Formula  System  Method  Remark  Minimum segregation energy over all sites, relative to a substitutional site in bulk Rh (negative if bound) [eV]
W at the Σ11 (113)[1-10] symmetric tilt grain boundary in fcc Rh  one solute atom per 0.84 nm²  DFT-r2SCAN  this method missed its lab check  -0.01